Within r2SCAN, O8 Te1 W1 Zr1 [P1] is found to have a theoretical density of 6.59 g/cm³, an energy relative to competing phases of 68 meV atom⁻¹ and an E_coh of 5.67 eV/atom.
Within r2SCAN, Hg1 K4 Mo3 O12 [C2/c] is found to have a theoretical density of 3.86 g/cm³, an energy relative to competing phases of 21 meV atom⁻¹ and an E_coh of 4.80 eV/atom.
Within r²SCAN+rVV10, Bi1 Ru1 S1 [P2₁/c] is found to have a theoretical density of 9.70 g/cm³, an energy relative to competing phases of -8 meV atom⁻¹ and an E_coh of 4.46 eV/atom.
Within r2SCAN, NaSr5GeSe5 [Cm] is found to have a theoretical density of 4.20 g/cm³, an energy relative to competing phases of 40 meV atom⁻¹ and an E_coh of 4.19 eV/atom.
K1 La1 Mg1 O6 Te1 [I4̄] was studied in r2SCAN, where its theoretical density equals 5.69 g/cm³ and its E_coh equals 4.98 eV/atom.
Within r2SCAN, Cu3 Nb7 O19 [P6₃/m] is found to have a theoretical density of 5.59 g/cm³, an energy relative to competing phases of 34 meV atom⁻¹ and an E_coh of 6.30 eV/atom.
BaHgO2 [P63/mcm] was studied in r²SCAN+rVV10, where its theoretical density equals 7.46 g/cm³, its energy relative to competing phases equals 75 meV atom⁻¹ and its E_coh equals 3.89 eV/atom.
Within rev-vdW-DF2, Cu2 I1 Se1 [R3m] is found to have a theoretical density of 5.82 g/cm³, an energy relative to competing phases of 27 meV atom⁻¹ and a density of states at the Fermi level of 0.56 per eV per atom.
Within r2SCAN, Bi1 Ga1 O6 W1 [P31c] is found to have a theoretical density of 7.95 g/cm³, an energy relative to competing phases of 53 meV atom⁻¹ and an E_coh of 5.31 eV/atom.
In the lab, Li1 Ni1 O4 V1 (spinel, Fd-3m) shows a density of 4.328 g/cm³ (X-ray density). Li1 Ni1 O4 V1 [P4₁22] was studied in r²SCAN+U, where its theoretical density equals 4.36 g/cm³ and its energy relative to competing phases equals -7 meV atom⁻¹.
Measurements on WSi2 (P6222) find a density of 10.12 g/cm³ (CrSi2 type (C40), X-ray density). hexagonal WSi₂ [P6₂22] was studied in r²SCAN+rVV10, where its theoretical density equals 10.01 g/cm³, its energy relative to competing phases equals 72 meV atom⁻¹ and its E_coh equals 6.27 eV/atom.
Al1 F6 In3 [Immm] was studied in r2SCAN, where its theoretical density equals 4.54 g/cm³, its energy relative to competing phases equals 84 meV atom⁻¹ and its E_coh equals 4.18 eV/atom.
Al7 Cr7 O48 Sb8 Sn1 Tl1 [C2] was studied in r²SCAN+U, where its theoretical density equals 5.87 g/cm³ and its energy relative to competing phases equals 44 meV atom⁻¹.
C1 N2 Sr1 Zr2 [P3̄m1] was studied in r2SCAN, where its theoretical density equals 6.10 g/cm³, its energy relative to competing phases equals 28 meV atom⁻¹, its E_coh equals 6.42 eV/atom and its density of states at the Fermi level equals 0.07 per eV per atom.
Within r2SCAN, Pa1 Sb2 Y1 [P4/nmm] is found to have a theoretical density of 7.76 g/cm³, an energy relative to competing phases of 15 meV atom⁻¹, an E_coh of 4.89 eV/atom and a density of states at the Fermi level of 0.79 per eV per atom.
Within r²SCAN+rVV10, BaYAuTe3 [Cmcm] is found to have a theoretical density of 7.06 g/cm³, an energy relative to competing phases of -9 meV atom⁻¹ and an E_coh of 4.44 eV/atom.